Simulation summary

## hexagonal lithium zinc antimonide (No. 186)
G0W0@r2SCAN (with r2SCAN's spin-orbit coupling added) results
computed direct bandgap E_g,dir (G0W0 with SOC): 0.96 eV
computed offset of the smallest direct gap above the band gap in G0W0 with SOC: 0.02 eV